α-cristobalite SiO2(101) with 4.9 single silanols per nm², reaction O-H* + Si2Cl6 → O-Si(SiCl3)Cl2* + HCl (first ligand exchange; SiCl3 = trichlorosilyl), 1.63 nm² cell / rev-vdW-DF2//r2SCAN+rVV10 (remark: r2SCAN+rVV10 missed its lab check on barriers) / Ea from the adsorbed state: 0.73 eV / apparent activation energy (TS relative to the separated reactants): 0.25 eV / reverse barrier from the adsorbed products: 0.85 eV / max(Ej − Ei) over all states i and later states j of the reaction path, including the desorbed state: 0.73 eV
Si(100)-(2×1) with one OH and one H per dimer, all OH on the same side of the dimer row, reaction O-H* + O-SiH2Cl* → (O)2SiH2* + HCl (later ligand exchange; following O-H* + SiH2Cl2 → O-SiH2Cl* + HCl; the grafted Si is bonded to one O of the surface), 1.18 nm² surface cell / rev-vdW-DF2//r2SCAN+rVV10 (remark: r2SCAN+rVV10 missed its lab check on barriers) / reaction barrier: 1.06 eV / reverse barrier from the adsorbed products: 0.82 eV
bare Mo(110), reaction SiMe3(NEt2) → SiMe3* + NEt2* (SiMe3(NEt2) = (diethylamino)trimethylsilane), 1.12 nm² cell / r2SCAN+rVV10 (remark: this method missed its lab check on barriers) / activation barrier relative to the adsorbed state: 0.55 eV / apparent barrier (transition state vs. separated reactants): -0.63 eV
OH-terminated amorphous HfO₂ (6.7 OH nm⁻²), reaction CH3S* + H* → MeSH at a full inhibitor layer of methanethiol (bound by MeSH + OH* → CH3S* + H2O; 3.3 per nm²), 1.19 nm² supercell / r2SCAN+rVV10 (remark: this method missed its lab check on layers' densities and losses; an unconfirmed saddle; one patch of a glass that a learned potential made) / activation energy barrier: 0.80 eV
(0001) surface of β-Si₃N₄ terminated by NH₂ (6.0 nm⁻²) and NH (6.0 nm⁻²), etch step (*N)2(*NH)Si(OCH3) + HF(g) + H2O(g) → (*N)2SiF(OCH3)···*NH2 + H2O(g) (HF adding across the Si-N back bond (to *NH), with H2O as the proton's relay), 1.50 nm² surface cell / HSE06-D3(BJ)//r2SCAN+rVV10 with a ωB97M-V cluster correction (remark: r2SCAN+rVV10 missed its lab check on barriers) / Ea (from the adsorbed state): 1.15 eV / E(TS) − E(separated reactants): -0.03 eV / ΔE‡_rev (from an intermediate): 0.53 eV / max(E_later − E_earlier) over all pairs of states on the reaction pathway, desorption included: 1.49 eV
amorphous Si₂N₂O slab bearing NH₂ (1.7 nm⁻²), OH (3.4 nm⁻²) and NH (3.4 nm⁻²), reaction BuSH → SBu* + H* (by S-H scission, opening one of the surface's Si-N bonds; BuSH = butanethiol), 1.18 nm² supercell / ωB97M-V//r2SCAN+rVV10 (remark: r2SCAN+rVV10 missed its lab check on barriers; its edge-sharing tetrahedra may be unusually reactive; one patch of a glass that a learned potential made; the slab has a lower form) / activation barrier relative to the adsorbed state: 1.58 eV / apparent barrier (transition state vs. separated reactants): 0.85 eV
amorphous MoO₃ surface bearing 4.1 OH groups per square nanometer, a model of the native oxide on Mo metal, reaction OH* + H2 → H* + H2O, 1.46 nm² supercell / rev-vdW-DF2//r2SCAN+rVV10 (remark: r2SCAN+rVV10 missed its lab check on barriers; a higher saddle may lie on the way; a lower path may exist; one patch of a glass that a learned potential made) / activation barrier relative to the adsorbed state: 1.31 eV / apparent barrier (transition state vs. separated reactants): 1.19 eV
(2×2) reconstruction of clean GaAs(111)B, reaction AsH3(g) → AsH2* + H* (dissociative adsorption) at two atoms of one trimer (bare As and bare As), 1.66 nm² surface cell / HSE06-D3(BJ)//r2SCAN+rVV10 (remark: r2SCAN+rVV10 missed its lab check on barriers) / Ea from the adsorbed state: 2.07 eV / apparent activation energy (TS relative to the separated reactants): 1.65 eV / reverse barrier: 2.09 eV / ΔE‡_overall, largest rise from any state to a subsequent one: 2.07 eV